- amorphous Ge-Te-Ga-Sb (30 at.% Te, 20 at.% Ga and 15 at.% Sb, balance Ge): r2SCAN with HSE06's shift (remark: a learned potential made the glass; this method failed a lab check: Tauc gap, between like materials) theoretical E$_g$ (Tauc) 0.459 eV
- amorphous zirconium bismuth titanium oxide (Zr$_{0.5}$Bi$_{0.25}$Ti$_{0.25}$O$_{1.875}$): r2SCAN with HSE06's shift (remark: a learned potential made the glass) theoretical E$_g$ (Tauc) 3.84 eV, refractive index at 633 nm 2.329
- amorphous Se-Ga-Ge (26 at.% Ga and 12 at.% Ge, balance Se): r2SCAN with HSE06's shift (remark: a learned potential made the glass; this method failed a lab check: Tauc gap, between like materials) theoretical E$_g$ (Tauc) 1.75 eV
- amorphous zinc tungsten germanium oxide (Zn$_{0.69}$W$_{0.2}$Ge$_{0.11}$O$_{1.51}$): r2SCAN with HSE06's shift (remark: a learned potential made the glass) theoretical E$_g$ (Tauc) 3.73 eV, refractive index at 633 nm 1.932
- amorphous aluminum tantalum zirconium oxide (Al$_{0.78}$Ta$_{0.14}$Zr$_{0.08}$O$_{1.68}$): r2SCAN with HSE06's shift (remark: a learned potential made the glass) theoretical E$_g$ (Tauc) 5.18 eV, refractive index at 633 nm 1.811
- amorphous SiMgON (31 at.% Si, 8.7 at.% Mg, 39.2 at.% O and 21.1 at.% N): r2SCAN with HSE06's shift (remark: a learned potential made the glass) theoretical E$_g$ (Tauc) 5.34 eV, refractive index at 633 nm 1.717
- amorphous tantalum lanthanum oxide (Ta$_{0.73}$La$_{0.27}$O$_{2.23}$): r2SCAN with HSE06's shift (remark: a learned potential made the glass) theoretical E$_g$ (Tauc) 4.77 eV, refractive index at 633 nm 2.039
- amorphous silicon boron sodium oxide (Si$_{0.5}$B$_{0.44}$Na$_{0.06}$O$_{1.69}$): r2SCAN with HSE06's shift (remark: a learned potential made the glass) theoretical E$_g$ (Tauc) 7.78 eV, refractive index at 633 nm 1.478
- amorphous Te-Ge-As-Se (32 at.% Ge, 16 at.% As and 12 at.% Se, balance Te): r2SCAN with HSE06's shift (remark: a learned potential made the glass; this method failed a lab check: Tauc gap, between like materials) theoretical E$_g$ (Tauc) 0.623 eV
- amorphous Hf-Si-Ti-O (cation ratio Hf:Si:Ti = 64:30:6): r2SCAN with HSE06's shift (remark: a learned potential made the glass) theoretical E$_g$ (Tauc) 4.52 eV, refractive index at 633 nm 1.902
- amorphous SiYAlON (18.8 at.% Si, 11.5 at.% Y, 8.1 at.% Al, 50.5 at.% O and 11.1 at.% N): r2SCAN with HSE06's shift (remark: a learned potential made the glass) theoretical E$_g$ (Tauc) 5.22 eV, refractive index at 633 nm 1.786
- amorphous SiZrBON (30.3 at.% Si, 6.4 at.% Zr, 3.2 at.% B, 24 at.% O and 36.1 at.% N): r2SCAN with HSE06's shift (remark: a learned potential made the glass) theoretical E$_g$ (Tauc) 3.65 eV, refractive index at 633 nm 1.954
- amorphous boron aluminum silicon oxide (B$_{0.43}$Al$_{0.33}$Si$_{0.24}$O$_{1.62}$): r2SCAN with HSE06's shift (remark: a learned potential made the glass) theoretical E$_g$ (Tauc) 6.89 eV, refractive index at 633 nm 1.533
- amorphous Ta-Nb-O (cation ratio Ta:Nb = 60:40): r2SCAN with HSE06's shift (remark: a learned potential made the glass) theoretical E$_g$ (Tauc) 4.34 eV, refractive index at 633 nm 2.111
- amorphous zirconium dioxide: r2SCAN with HSE06's shift (remark: a learned potential made the glass) theoretical E$_g$ (Tauc) 5.07 eV, refractive index at 633 nm 2.220
- amorphous Ti-Hf-O (cation ratio Ti:Hf = 55:45): r2SCAN with HSE06's shift (remark: a learned potential made the glass) theoretical E$_g$ (Tauc) 4.17 eV, refractive index at 633 nm 2.294
- amorphous zinc germanium tungsten indium oxide (Zn$_{0.44}$Ge$_{0.3}$W$_{0.2}$In$_{0.06}$O$_{1.73}$): r2SCAN with HSE06's shift (remark: a learned potential made the glass) theoretical E$_g$ (Tauc) 4.12 eV, refractive index at 633 nm 1.899
- amorphous Se-Sb-Si-In (35 at.% Sb, 14 at.% Si and 7 at.% In, balance Se): r2SCAN with HSE06's shift (remark: a learned potential made the glass; this method failed a lab check: Tauc gap, between like materials) theoretical E$_g$ (Tauc) 0.656 eV
- amorphous tantalum aluminum tungsten zirconium oxide (Ta$_{0.63}$Al$_{0.25}$W$_{0.07}$Zr$_{0.05}$O$_{2.26}$): r2SCAN with HSE06's shift (remark: a learned potential made the glass) theoretical E$_g$ (Tauc) 4.51 eV, refractive index at 633 nm 2.018
- amorphous HfSiON (33.1 at.% Hf, 5.4 at.% Si, 30.8 at.% O and 30.8 at.% N): r2SCAN with HSE06's shift (remark: a learned potential made the glass) theoretical E$_g$ (Tauc) 3.41 eV, refractive index at 633 nm 2.386
- amorphous Se-Sb-Ge-Ag (21 at.% Sb, 13 at.% Ge and 5 at.% Ag, balance Se): r2SCAN with HSE06's shift (remark: a learned potential made the glass; this method failed a lab check: Tauc gap, between like materials) theoretical E$_g$ (Tauc) 1.39 eV
- amorphous Se-Sb-Ge (23 at.% Sb and 15 at.% Ge, balance Se): r2SCAN with HSE06's shift (remark: a learned potential made the glass; this method failed a lab check: Tauc gap, between like materials) theoretical E$_g$ (Tauc) 1.52 eV
- amorphous Sb25Ge13Te42Se20: r2SCAN with HSE06's shift (remark: a learned potential made the glass; this method failed a lab check: Tauc gap, between like materials) theoretical E$_g$ (Tauc) 0.900 eV
- amorphous P5S60Se35: r2SCAN with HSE06's shift (remark: a learned potential made the glass; this method failed a lab check: Tauc gap, between like materials) theoretical E$_g$ (Tauc) 1.96 eV